{"compound": "D019 MoIr3", "method": "DFT-LDA", "DOS near EF (about ±0.4 eV) [states/eV per atom]": 0.616}